Formula & Case & Functional & d(Si–O) at the TS (bond formed) [Å] & d(H–O) at the TS (bond formed) [Å] & Transition-state interatomic distance of the Si–H bond broken in the reaction [Å] & Lower bound on the TS imaginary frequency [cm⁻¹] \\
\hline
α-cristobalite SiO2(101) with 4.9 single silanols per nm² & reaction O-SiHMe2* + O3 → O-SiMe2(OOOH)* (oxidant's insertion; following O-H* + SiH2Me2 → O-SiHMe2* + H2; the grafted Si is bonded to one O of the surface), 1.63 nm² cell & r2SCAN+rVV10 & 3.58 & 1.53 & 1.59 & 151 \\